Simulation summary

r2SCAN+rVV10 run on Lu2IrH2 [I4/mmm, tetragonal] finished: net spin moment = 0.00 μB/atom